Simulation summary

Cs2SrPbBi2 (space group P-4m2)
functional: HSE
elastic stiffness constant C33: 20.03 GPa
elastic stiffness constant C44: 3.72 GPa
polycrystalline Poisson's ratio ν (Hill average): 0.355
polycrystalline longitudinal sound velocity: 1.950 km/s
S-wave velocity of the polycrystalline material: 0.924 km/s
Debye temperature from elastic constants: 85.13 K

Mg2Y2ZnAu3 (space group I4mm)
functional: GGA-PBEsol
elastic stiffness constant C33: 113.5 GPa
elastic stiffness constant C44: 37.64 GPa
polycrystalline Poisson's ratio ν (Hill average): 0.345
polycrystalline longitudinal sound velocity: 3.546 km/s
S-wave velocity of the polycrystalline material: 1.727 km/s
Debye temperature from elastic constants: 213.2 K

TiRuPt (space group P63/mmc)
functional: GGA-PBEsol
elastic stiffness constant C33: 450.1 GPa
elastic stiffness constant C44: 52.99 GPa
directionally averaged bare plasma frequency: 4.012 eV
Drude ħω_p (ab-plane component): 3.477 eV
unscreened plasma frequency along c: 4.909 eV
ρ0λ averaged over transport directions: 13.20 10⁻¹⁶ Ω m²

CoPtSi4 (space group R-3m)
functional: HSE
elastic stiffness constant C33: 260.3 GPa
elastic stiffness constant C44: 56.91 GPa
polycrystalline Poisson's ratio ν (Hill average): 0.366
polycrystalline longitudinal sound velocity: 5.950 km/s
S-wave velocity of the polycrystalline material: 2.738 km/s
Debye temperature from elastic constants: 381.1 K

Ir2ZnGa (space group P4/mmm)
functional: GGA-PBEsol
elastic stiffness constant C33: 354.5 GPa
elastic stiffness constant C44: 120.3 GPa
polycrystalline Poisson's ratio ν (Hill average): 0.310
polycrystalline longitudinal sound velocity: 4.918 km/s
S-wave velocity of the polycrystalline material: 2.582 km/s
Debye temperature from elastic constants: 360.9 K

Rb5AuO2Te (space group P4/mmm)
functional: GGA-PBEsol
elastic stiffness constant C33: 53.05 GPa
elastic stiffness constant C44: 6.65 GPa
polycrystalline Poisson's ratio ν (Hill average): 0.302
polycrystalline longitudinal sound velocity: 2.855 km/s
S-wave velocity of the polycrystalline material: 1.519 km/s
Debye temperature from elastic constants: 157.6 K

TaMo5Pt2 (space group P-4m2)
functional: GGA-PBEsol
elastic stiffness constant C33: 466.4 GPa
elastic stiffness constant C44: 64.72 GPa
polycrystalline Poisson's ratio ν (Hill average): 0.340
polycrystalline longitudinal sound velocity: 5.367 km/s
S-wave velocity of the polycrystalline material: 2.640 km/s
Debye temperature from elastic constants: 353.8 K

V4W (space group I4/m)
functional: GGA-PBEsol
elastic stiffness constant C33: 345.8 GPa
elastic stiffness constant C44: 38.53 GPa
polycrystalline Poisson's ratio ν (Hill average): 0.384
polycrystalline longitudinal sound velocity: 5.540 km/s
S-wave velocity of the polycrystalline material: 2.408 km/s
Debye temperature from elastic constants: 340.1 K